Crystal	Space group	System	Theory	Remark	Result
amorphous In-Ga-Zn oxide (In:Ga:Zn = 1:3:6)	-	O atom (bonded to 1 In, 1 Ga and 2 Zn; 2.99 Å from the defect) at an O vacancy (charge 0; the missing O was bonded to 1 Ga and 2 Zn; nearest metals Zn at 1.3 Å, Ga at 1.6 Å, Ga at 2.8 Å, Zn at 2.9 Å and Zn at 3.4 Å)	LAK on r²SCAN geometries	such values missed their lab check; a learned potential made the glass	quadrupole coupling C_Q of ¹⁷O 1.56 MHz
Ni2Al3	P-3m1	Ca migration by the vacancy mechanism, on Al's site, paired with a vacancy of Al	optB86b-vdW on r²SCAN geometries	the same calculation in r2SCAN missed its lab check	activation energy of diffusion at a fixed vacancy concentration 0.46 eV
gaseous Os(C11H18)(cod) (C11H18 has SMILES C=C(CC(C)=C([CH2-])C)[C-](C)C)	-	from the crystal with space group P21/c, 4 formula units per primitive cell, hypothetical packing copied from the Ru analogue	rev-vdW-DF2	-	dipole moment 2.20 D; mean Os-C bond length 2.244 Å
Nb_5 cluster on the clean TaC(100) surface	-	lowest form found, unreacted with the surface	GGA-PBEsol	the same calculation in r2SCAN+rVV10 missed its lab check; the program warned about an electronic state	binding energy per atom against free atoms (positive if bound) 6.68 eV
rhombohedral BTO	No. 160	Be substituting for Ti	HSE	the host's gap is unsure	transition level above valence band (+2/+1) 1.04 eV; transition level below conduction band (+2/+1) 3.12 eV
gas-phase DEA reaction NbFCl4 + e⁻ → NbFCl3 + Cl⁻	-	-	CCSD(T)//ωB97X-D3(BJ)	not checked against measurements; some of this molecule's thresholds have a large triples correction	thermochemical threshold energy at 0 K -0.45 eV
a-Al2O3 on a-InGaZnO4	-	O vacancy with added 2 H (charge +4; 1.9 Å into the amorphous InGaZnO4 from the interface; nearest its centre are Ga at 1.2 Å, O at 1.3 Å and H at 1.5 Å) in a stack	PBEsol on HSE06 geometries	atoms' shifts narrowly missed their lab check; one small model of the interface; includes a wider rearrangement of the stack; atoms move off their sites; the passivant doesn't stay bonded at the defect	initial-state In 3d binding-energy shift caused by the defect (one atom 5.1 Å from the defect's centre) 0.63 eV
β-gallium(III) oxide	-	C substituting for O, charge -1, spin 1/2, on the O site with 3 Ga at a mean 1.87 Å, about Cs symmetry	PBEsol on HSE06 geometries	-	net spin on all the C atoms 0.75 electrons; net spin on all the Ga atoms 0.05 electrons; net spin on all the O atoms 0.20 electrons
unsupported 7-cation-layer Hf0.5Zr0.5O2 (100) slab cleaved from the tetragonal P42/nmc phase	-	indexed on a 3.6 × 3.6 × 5.2 Å cell, Hf and Zr in alternate planes, bare	r²SCAN+rVV10	not checked against measurements; it may have no barrier to the lower form; only metastable	surface energy (mean of both faces) 1.9 J/m²; energy above the lowest structure found for this film 45 meV per cation
ZrO2 in the tetragonal P42/nmc phase with 6.25% tin substitution on the cation sublattice	-	clamped to the polar phase's (111) plane at -2% biaxial strain, in its own lowest orientation, one quasi-random Zr30Sn2O64 cell	r²SCAN	the same calculation in r2SCAN+rVV10 missed its lab check; the tetragonal cell has distorted in this method	energy relative to the polar Pca21 film 1.4 meV per formula unit
hydroxylated bixbyite In2O3(111), with 3.4 bridging OH per nm²	-	F atom (in F5W; bonded to W, and to In of the surface; one of 2 alike) of the adsorbed product of the step O-H* + WF6 → O-WF5* + HF, coverage 0.56 per nm²	HSE06 ΔSCF on r²SCAN+rVV10 geometries	not checked against measurements; the product may have lower forms	core-level F 1s binding-energy shift (relative to F bonded to W in gaseous WF6) -3.03 eV
amorphous gallium zinc oxide with an atomic Ga:Zn ratio of 5:1	-	O atom (bonded to 2 Ga and 1 Zn at 1.81 to 2.02 Å), defect-free, quenched sample 3	HSE06 on r²SCAN geometries	such values missed their lab check; a learned potential made the glass	quadrupole coupling C_Q of ¹⁷O 4.15 MHz
the reaction BHCl* → BCl* + H* on Rh(100)	-	-	RPBE//rev-vdW-DF2	the saddle is mainly another motion than the bond's breaking	activation barrier from the adsorbed reactant 0.15 eV
Pt(111)/Pca2_1-Hf0.5Zr0.5O2(111)/Pt(111) junction in short circuit	-	6 cation planes thick, ordered alloy, fcc Pt strained to fit the film, abrupt single-domain model, polarization counted from cubic fluorite, with 1 O added for each outermost cation at its top interface, polarized toward the top interface	TASK on r²SCAN+rVV10 geometries	not checked against measurements; an electrode reconstructed; an electrode reconstructed in the reference capacitor	shift of the top interface's electron barrier from the stoichiometric interface's 1.10 eV
clean tantalum (110) surface	-	ordered monolayer of the alcohol C8H18O (R-OH → RO* + ½ H2, R = octyl)	rev-vdW-DF2	this kind of calculation missed its lab check	packing density with the lowest energy per molecule (out of 3.72, 4.35 and 5.21) 3.72 molecules/nm²
HfSiO4 (hafnium silicate)	No. 141	Al substituting for Si adjacent to a Si antisite on the Hf site, charge 0, spin 1/2, about C1 symmetry, nucleus: O with 1 Si at 1.64 Å and 1 Hf at 2.12 Å, 2.18 Å from the atom with the most spin	HSE	a lower, rearranged state exists	principal ¹⁷O hyperfine value (smallest in size) -16.6 MHz; principal ¹⁷O hyperfine value (middle in size) -18.0 MHz; principal ¹⁷O hyperfine value (largest in size) -232 MHz; core-polarization part of the isotropic ¹⁷O hyperfine coupling 60.0 MHz